Compound & Space group & Functional & Result \\
\hline
Ti2Mn2Co2SnGe & P-4m2 & HSE06 hybrid DFT & alloy formation enthalpy from the F-43m parent compounds TiMnCoGe and TiMnCoSn 21.04 meV per atom \\
Fe4 Os1 Ru3 Sn4 Zr4 & P-43m, No. 215 & GGA-PBEsol & calculated band gap 0.00 eV \\